Calculated properties

We ran DFT (r2SCAN) on SrRhGa in P4/nmm and found that its mean Bader basin volume V<sub>Bader</sub> of Sr is 22.7 Å3, its mean Bader basin volume V<sub>Bader</sub> of Rh is 21.4 Å3 and its mean Bader basin volume V<sub>Bader</sub> of Ga is 27.7 Å3.
When Mg<sub>3</sub>V<sub>2</sub>Al<sub>18</sub> in Fd-3m is calculated with DFT (r2SCAN), the mean Bader basin volume V<sub>Bader</sub> of Mg is 7.1 Å3, the mean Bader basin volume V<sub>Bader</sub> of V is 14.7 Å3 and the mean Bader basin volume V<sub>Bader</sub> of Al is 18.3 Å3.
We ran DFT (r2SCAN) on Ce<sub>2</sub>Ni<sub>5</sub>C<sub>3</sub> in P4/mbm and found that its mean Bader basin volume V<sub>Bader</sub> of Ce is 19.1 Å3, its mean Bader basin volume V<sub>Bader</sub> of Ni is 13.3 Å3 and its mean Bader basin volume V<sub>Bader</sub> of C is 9.8 Å3.
When HfMn<sub>2</sub>Si<sub>2</sub> in I4/mmm is calculated with DFT (r2SCAN), the mean Bader basin volume V<sub>Bader</sub> of Hf is 13.9 Å3, the mean Bader basin volume V<sub>Bader</sub> of Mn is 12.0 Å3 and the mean Bader basin volume V<sub>Bader</sub> of Si is 16.6 Å3.